First-principles data

- amorphous SiO2 with 4.1 OH per nm², band of the bend of OH bonded to Si (the higher in wavenumber of 2 such; one mode per cell) at the reacting site before the step O-H* + SiMe3Cl → O-SiMe3* + HCl, 1.5 nm² cell: GGA-PBEsol (remark: not checked against measurements; one small patch, and a learned potential made the glass) IR band intensity per simulation cell (electric field along the surface normal) 20 km/mol